DFT-r2SCAN predicts that Ag9Ge2O8I (space group C2/m) has a 4d-projected electron count per Ag site in the occupied bands of 9.8, a barycentre of the filled part of the Ag 4d band referenced to the Fermi energy of -2.77 eV, a 4s-projected electron count per Ge site in the occupied bands of 0.5, a barycentre of the filled part of the Ge 4s band referenced to the Fermi energy of -8.19 eV, a 4p-projected electron count per Ge site in the occupied bands of 1.0 and a barycentre of the filled part of the Ge 4p band referenced to the Fermi energy of -5.26 eV.